Simulation summary

VNiSi4 (R-3m, no. 166)
functional: PET-OMat-S (machine-learned potential)
E_form: -0.22 eV/atom

Zn4WO7 (F-43m, no. 216)
functional: LDA
remark: doubtful
V/N: 12.6 Å³ per atom